First-principles data

gaseous MoBr(CO)4, name: bromotetracarbonylmolybdenum
functional: ωB97X-D3(BJ)
θ_max(C–Mo–C): 180 degrees